Calculated properties

crystal & symmetry & theory & bulk modulus K [GPa] \\
\hline
CsRbPdH2 & Cmcm & r2SCAN meta-GGA & 15 \\